Computed values

r²SCAN run on WSi₂ deposited on CdSe(0001) finished: interfacial energy γ = 1.90 J/m^2
r²SCAN+rVV10 with HSE06 band edges run on I-42d AgGaTe2(110) on R-3 BaSnF6(01-12) finished: valence band step from BaSnF₆ to AgGaTe₂ = 5.61 eV, conduction band step from BaSnF₆ to AgGaTe₂ = -1.08 eV
r²SCAN+rVV10 run on Cr(110)/CaO(110) interface (remark: this method failed a lab check: a work of adhesion's change between two substrates) finished: work of separation = 2.06 J/m^2, metal–substrate work of adhesion W_a (not exceeding 2σ_metal) = 2.06 J/m^2, wetting angle = 110 °
r²SCAN+rVV10 run on film of TiN(100) on KSmS₂(0001), lattice match 2 (remark: this method failed a lab check: work of separation) finished: work of separation = 0.236 J/m^2
a dielectric-dependent hybrid with spin–orbit coupling run on PbSnₓTi₁₋ₓO₃ (x = 0.25)/PbZrₓTi₁₋ₓO₃ (x = 0.25) interface (substrate: BiScO₃(001)) finished: valence band step from PbZr₀.₂₅Ti₀.₇₅O₃ to PbSn₀.₂₅Ti₀.₇₅O₃ = -0.0740 eV, calculated band gap E_g of PbSn₀.₂₅Ti₀.₇₅O₃ = 2.54 eV, calculated band gap E_g of PbZr₀.₂₅Ti₀.₇₅O₃ = 2.49 eV
r²SCAN+rVV10 with HSE06 band edges run on InSe(0001) (P6₃/mmc) grown on SnTe(111) finished: valence band step from SnTe to InSe = -1.60 eV, conduction band step from SnTe to InSe = -0.738 eV
r²SCAN+rVV10 run on film of La₂BiO₂(101) on cubic ZrO₂(111) finished: minimum atom–atom distance between film and substrate = 1.92 Å, dipole-induced potential shift at the interface = -1.58 eV
HSE06 with spin–orbit coupling run on ZnS₁₋ₓTeₓ (x = 0.0625)/AlP₁₋ₓSbₓ (x = 0.0625) interface (substrate: ZnS(110)) (remark: this method failed a lab check: barrier for electrons) finished: conduction band step from ZnS₀.₉₃₇₅Te₀.₀₆₂₅ to AlP₀.₉₃₇₅Sb₀.₀₆₂₅ = -0.613 eV
r²SCAN+rVV10 with HSE06 band edges run on P2/c GdTaO4(001) on Cmcm Ta3N5(110) (remark: 4f levels left out) finished: valence band step from Ta₃N₅ to GdTaO₄ = -2.55 eV, conduction band step from Ta₃N₅ to GdTaO₄ = 0.813 eV
r²SCAN+rVV10 run on Pnma SnSe(100) on P-3m1 Nd2O2S(0001) finished: work of separation = 0.485 J/m^2, minimum atom–atom distance between film and substrate = 2.31 Å, dipole-induced potential shift at the interface = 0.595 eV
r²SCAN+rVV10 with HSE06 band edges run on CaCN₂(011̄2) grown on Cu₂O(110) finished: valence band step from Cu₂O to CaCN₂ = -1.09 eV, conduction band step from Cu₂O to CaCN₂ = 1.82 eV
r²SCAN+rVV10 run on Ibam SiSe2(010) on Pbam PbZrO3(001) finished: work of separation = 0.401 J/m^2, minimum atom–atom distance between film and substrate = 3.08 Å, dipole-induced potential shift at the interface = -0.642 eV